## CaGaN [P4/nmm]
r2SCAN results
r2SCAN λ⟨ω²⟩ with spin-orbit correction where applied: 208 meV²
logarithmic average phonon frequency ω<sub>log</sub> in r2SCAN, including any spin-orbit correction: 16.4 meV

## InPdSr [Pnma]
r2SCAN results
r2SCAN λ⟨ω²⟩ with spin-orbit correction where applied: 38 meV²
logarithmic average phonon frequency ω<sub>log</sub> in r2SCAN, including any spin-orbit correction: 9.6 meV

## BHf<sub>2</sub>N [Cmcm]
Eliashberg theory (on r2SCAN's linear response, with PBEsol's spin-orbit correction) results
r2SCAN λ⟨ω²⟩ with spin-orbit correction where applied: 661 meV²
logarithmic average phonon frequency ω<sub>log</sub> in r2SCAN, including any spin-orbit correction: 24.4 meV

## AlTiZn<sub>2</sub> [P4/mmm]
r2SCAN results
r2SCAN λ⟨ω²⟩ with spin-orbit correction where applied: 116 meV²
ω<sub>log</sub>: 22.7 meV

## NiS<sub>3</sub>Y<sub>4</sub> [P2/c]
r2SCAN results
r2SCAN λ⟨ω²⟩ with spin-orbit correction where applied: 82 meV²
logarithmic average phonon frequency ω<sub>log</sub> in r2SCAN, including any spin-orbit correction: 14.0 meV

## GeSSc<sub>2</sub> [R-3m]
r2SCAN results
r2SCAN λ⟨ω²⟩ with spin-orbit correction where applied: 119 meV²
logarithmic average phonon frequency ω<sub>log</sub> in r2SCAN, including any spin-orbit correction: 22.5 meV

## BMoTi [Cmcm]
r2SCAN results
r2SCAN λ⟨ω²⟩ with spin-orbit correction where applied: 437 meV²
logarithmic average phonon frequency ω<sub>log</sub> in r2SCAN, including any spin-orbit correction: 30.7 meV
clean-limit depairing current density: 0.00 MA/cm²

## δ′-dititanium nitride [I4<sub>1</sub>/amd]
r2SCAN results
r2SCAN λ⟨ω²⟩ with spin-orbit correction where applied: 457 meV²
ω<sub>log</sub>: 26.5 meV

## Sr3In2Ge [Cmcm]
r2SCAN results
r2SCAN λ⟨ω²⟩ with spin-orbit correction where applied: 31 meV²
logarithmic average phonon frequency ω<sub>log</sub> in r2SCAN, including any spin-orbit correction: 8.5 meV

## Ru<sub>5</sub>YZr<sub>4</sub> [P4/mmm]
r2SCAN results
r2SCAN λ⟨ω²⟩ with spin-orbit correction where applied: 51 meV²
logarithmic average phonon frequency ω<sub>log</sub> in r2SCAN, including any spin-orbit correction: 18.7 meV

## NbSiZr [Pnma]
r2SCAN results
r2SCAN λ⟨ω²⟩ with spin-orbit correction where applied: 222 meV²
logarithmic average phonon frequency ω<sub>log</sub> in r2SCAN, including any spin-orbit correction: 22.6 meV

## Ta<sub>7</sub>W<sub>5</sub> [Cmmm]
Eliashberg theory (on r2SCAN's linear response, with PBEsol's spin-orbit correction) results
r2SCAN λ⟨ω²⟩ with spin-orbit correction where applied: 133 meV²
ω<sub>log</sub>: 14.9 meV

## ZrNb2C2 [Immm]
r2SCAN results
r2SCAN λ⟨ω²⟩ with spin-orbit correction where applied: 562 meV²
logarithmic average phonon frequency ω<sub>log</sub> in r2SCAN, including any spin-orbit correction: 30.6 meV
thermodynamic critical field μ₀H_c(T = 0 K): 0 mT

## KSrNb2O6 [P4/mmm]
r2SCAN results
r2SCAN λ⟨ω²⟩ with spin-orbit correction where applied: 485 meV²
logarithmic average phonon frequency ω<sub>log</sub> in r2SCAN, including any spin-orbit correction: 40.3 meV

## MgSc<sub>2</sub>Si<sub>2</sub> [P4/mbm]
r2SCAN results
r2SCAN λ⟨ω²⟩ with spin-orbit correction where applied: 176 meV²
ω<sub>log</sub>: 26.3 meV

## C15 HfNi<sub>2</sub> [Fd-3m]
Eliashberg theory (on r2SCAN's linear response, with PBEsol's spin-orbit correction) results
r2SCAN λ⟨ω²⟩ with spin-orbit correction where applied: 90 meV²
logarithmic average phonon frequency ω<sub>log</sub> in r2SCAN, including any spin-orbit correction: 6.8 meV